Computed values

[PBEsol] amorphous SiO₂ surface model (OH coverage = 4.1 nm⁻²), band of the symmetric C-H stretch of CH3 bonded to C (mixed with the antisymmetric C-H stretch of CH2 bonded to C and N; one mode per cell) at the reacting site after the step (O)2Hf(NEtMe)2* + H2O → (O)2Hf(NEtMe)(OH)* + HNEtMe (earlier: Hf(NEtMe)4 binds at O-H and loses NEtMe as HNEtMe, then the grafted group loses NEtMe as HNEtMe to another O-H), 1.5 nm² cell (remark: one small patch, and a learned potential made the glass; the product may have lower forms): average bond length for the stretching mode = 1.103 Å